Compound, Space group, Functional, Remark, Mixing energy relative to TiAg3 and TiAl3 in the P63/mmc structure [meV atom⁻¹]
TiAlAg2, Cmcm, r²SCAN, doubtful: the cell and its end members may not have kept one structure, -20.97